{"formula": "trigonal ZnIrRu2Si2", "sg": "No. 164", "xc": "r2SCAN", "formation energy from the elements [eV/atom]": -0.56}
{"formula": "cubic TaBaO3", "sg": "No. 221", "case": "(110) surface", "xc": "r2SCAN", "specific surface energy [J m-2]": 1.40}
{"formula": "orthorhombic Pd3CuO4", "sg": "No. 53", "case": "temperature: 300", "xc": "r²SCAN+U", "Γ_4ph/Γ_total of heat-carrying phonons at 300 K (r2SCAN+U, BTE) [%]": 8.6, "mean free path at which the normalized cumulative κ_ph reaches 0.5 at 300 K in r²SCAN+U BTE calculations [nm]": 163.9, "gain in phonon thermal conductivity at 300 K with a single isotope per element (r2SCAN with a Hubbard U) [%]": 8.8}
{"formula": "Sr2CoO2I2", "sg": "I4/mmm", "xc": "r²SCAN+U+rVV10", "theoretical density [g/cm^3]": 5.34, "E_hull (compound itself excluded from the hull) [meV per atom]": -15}